Computed values

Formula & Space group & Case & Functional & Remark & Result \\
\hline
Mo(110) with adsorbed CF$_4$ & - & - & r2SCAN+rVV10//rev-vdW-DF2 & the same calculation in rev-vdW-DF2 missed its lab check & binding energy to the surface (negative if bound) -0.20 eV; E$_{form}$ (ref. HF(g), CH$_4$(g), H$_2$(g)) 2.32 eV \\
a regular O atom near the interface of amorphous HfO2 on amorphous InGaZnO4 & - & 4.0 Å into the amorphous InGaZnO4 from interface 1, total charge +1, reaction: O-H → H on another O, sought towards the channel's middle & r²SCAN & one path at one site in one model; may include a change elsewhere in the stack; the start is hardly a minimum; the reactants have a lower arrangement; the start differs between HSE06 and r2SCAN; only H's modes are counted, with one too many at the saddle; not checked against measurements & zero-point energy contribution to the forward reaction barrier for hydrogen (¹H) -0.038 eV; zero-point energy of the transition state minus that of the reactant state, with deuterium -0.027 eV; zero-point energy correction to the reverse barrier for hydrogen -0.082 eV; change in reverse barrier height due to zero-point energy, D case -0.058 eV; ΔE$_{ZPE}$ (reaction, H) 0.044 eV; zero-point energy correction to the reaction energy, with deuterium 0.031 eV \\
isolated slab with 7 metal-atom layers built from bulk P21/c Hf$_{0.5}$Zr$_{0.5}$O$_2$ in the (001) orientation & - & clean surfaces, Hf and Zr occupying alternate lattice planes & r2SCAN+rVV10 & not checked against measurements & out-of-plane distance between metal-ion layers 1 and 2, numbered from the termination with the higher vacuum level 2.644 Å; out-of-plane distance between metal-ion layers 2 and 3, numbered from the termination with the higher vacuum level 2.633 Å; out-of-plane distance between metal-ion layers 3 and 4, numbered from the termination with the higher vacuum level 2.624 Å; out-of-plane distance between metal-ion layers 4 and 5, numbered from the termination with the higher vacuum level 2.625 Å; out-of-plane distance between metal-ion layers 5 and 6, numbered from the termination with the higher vacuum level 2.635 Å; out-of-plane distance between metal-ion layers 6 and 7, numbered from the termination with the higher vacuum level 2.643 Å \\
polar orthorhombic ZrO$_2$ (space group 29) with cation-site Ca at 3.12% and compensating O vacancies on 1.56% of the O sublattice & - & 0 GPa, Zr$_{31}$CaO$_{63}$ quasirandom supercell, single configuration, single domain, 1-axis on the long axis, 3-axis on the polarization vector as defined from cubic fluorite & r2SCAN+rVV10 & not checked against measurements & piezoelectric coefficient d$_{33}$ -2.3 pm/V; piezoelectric coefficient d$_{31}$ -1.5 pm/V; piezoelectric coefficient d$_{32}$ -3.6 pm/V; piezoelectric coefficient d$_{15}$ -2.5 pm/V; piezoelectric coefficient d$_{24}$ 8.3 pm/V; clamped-film piezoelectric coefficient d33,f along c -4.03 pm/V \\
w-ZnO:Mg with Mg at 16.7% of cation sites & - & (0001) film, -2% epitaxial strain, one Zn$_{40}$Mg$_8$O$_{48}$ SQS supercell & r²SCAN & not checked against measurements & longitudinal wave velocity along the c axis at constant electric displacement 7.08 km s⁻¹ \\
melt-quenched amorphous InGaZnO$_4$ (quench rate 270 K/ps) & - & O atom (neighbours Zn at 1.92 Å (which has 4 O), Zn at 2.03 Å (4 O), In at 2.09 Å (6 O), In at 2.28 Å (6 O); 1.77 Å from the defect) at an O vacancy (charge +2; the missing O was bonded to 1 In, 1 Ga and 2 Zn; nearest metals Zn at 1.6 Å, In at 2.3 Å, Zn at 2.3 Å, Ga at 2.7 Å and In at 3.4 Å), spectral broadening 1 eV, measured ZnO peak used as the energy calibration standard & LAK with a full core hole on r2SCAN geometries & not checked against measurements; a learned potential made the glass & maximum cross-section σ$_{max}$ of the 1st of 2 O K-edge absorption peaks 1.07 Mb; peak absorption cross section at the oxygen K edge (2nd peak out of 2) 0.80 Mb \\
SiH3(NMe2) adsorbed on Si(100)-(2×1), with one OH and one H on each dimer, and every OH on the same side of the row & - & non-dissociative adsorption, θ = 0.85 nm⁻² & r2SCAN+rVV10 & - & E$_{def}$,surf 0.14 eV; adsorbate strain energy (distortion/interaction analysis) 0.12 eV; adsorbate-surface interaction energy E$_{int}$ at the adsorbed geometry -0.88 eV; nonlocal vdW term of the adsorption energy -0.28 eV \\
polar orthorhombic Hf$_{0.5}$Zr$_{0.5}$O$_2$ (space group 29) with cation-site Al at 6.25% and compensating O vacancies on 1.56% of the O sublattice & - & (001) film, -2% epitaxial strain, one Hf$_{15}$Zr$_{15}$Al$_2$O$_{63}$ SQS supercell & r2SCAN+rVV10 & - & mean Born charge of aluminum 3.38 e; mean Born charge of hafnium 5.20 e; mean Born charge of zirconium 5.29 e; mean Born charge of oxygen -2.60 e \\
Zr5Pb3Si & P63/mcm & r2SCAN structure & r2SCAN + spin-orbit coupling + Boltzmann transport with a constant mean free path & the same calculation in r2SCAN missed its lab check; the mean Hall coefficient's sign depends on the scattering that is assumed & ordinary low-field Hall coefficient R$_H$ for B ∥ a at 295 K (negative for electrons) -0.376 ×10⁻¹⁰ m³/C; normal Hall coefficient at 295 K in a weak magnetic field parallel to c (negative for n-type conduction) 5.63 ×10⁻¹⁰ m³/C; orientationally averaged weak-field ordinary Hall coefficient at 295 K 1.63 ×10⁻¹⁰ m³/C \\
a-SiO$_2$ slab with 4.1 surface OH per nm² & - & reaction O-H* + Hf(NMe2)4 → O-Hf(NMe2)3* + HNMe2 (Hf(NMe2)4 = tetrakis(dimethylamido)hafnium) at a full inhibitor layer of 2,2,6,6-tetramethyl-3,5-heptanedione (enol) (bound by Hthd + OH* → C11H19O2* + H2O; 1.4 per nm²), less one molecule per cell,, cell footprint 1.45 nm², gas pressure set to 10 Pa & transition-state theory on optB88-vdW//r2SCAN+rVV10 & not checked against measurements; from a constrained structure, not a true saddle; one patch of a glass that a learned potential made; other bonds change too; the slab has a lower form; with estimated vibrations & log10 of the net turnover frequency in s⁻¹ at 150 °C, neglecting competing reactions 4.1; log10 of the net turnover frequency in s⁻¹ at 250 °C, neglecting competing reactions 4.1; log10 of the net turnover frequency in s⁻¹ at 350 °C, neglecting competing reactions 4.0 \\
gaseous Mo(O)HCl⁻ & - & doublet, anion of: chlorohydridooxomolybdenum & ωB97X-D3(BJ) & - & zero point energy (ZPE) 0.256 eV \\
gas-phase dissociative ionization e⁻ + WO(OMe) → W(OMe) + O⁺ + 2 e⁻ & - & - & PBE0-D3(BJ)//ωB97X-D3(BJ) & not checked against measurements; a ground state's spin is unsure & thermochemical threshold at 0 K 21.59 eV \\
D019 MgCd3 & P63/mmc & r2SCAN structure & r2SCAN + spin-orbit coupling + Boltzmann transport with a constant relaxation time & the same calculation in r2SCAN missed its lab check on Hall coefficients for a constant mean free path & ordinary low-field Hall coefficient R$_H$ for B ∥ a at 295 K (negative for electrons) 1.59 ×10⁻¹⁰ m³/C; normal Hall coefficient at 295 K in a weak magnetic field parallel to c (negative for n-type conduction) 0.338 ×10⁻¹⁰ m³/C; orientationally averaged weak-field ordinary Hall coefficient at 295 K 1.17 ×10⁻¹⁰ m³/C \\
gas-phase reaction Te(SiH3)2 → Te(SiH3) + SiH3 & - & - & r2SCAN-D4//PBE0-D3(BJ) & spin-orbit coupling is treated only roughly & bond dissociation enthalpy, ΔH_298 249.5 kJ mol⁻¹ \\
the gas-phase dissociative electron attachment e⁻ + GeCl4(py) → GeCl4⁻ + pyridine & - & py: pyridine & ωB97M-V//ωB97X-D3(BJ) & not checked against measurements & thermochemical threshold at 0 K -1.77 eV \\
(110) RuAl with 4.0 Cl nm⁻² on its terrace & - & etch step *AlCl + *Cl → AlCl2(g) (the Al is an adatom, and takes Cl from the terrace), 1.00 nm² slab cell & r2SCAN+rVV10 & r2SCAN+rVV10's magnetism here may be an artefact & ΔE$_{ZPE}$ for the activation barrier -0.02 eV \\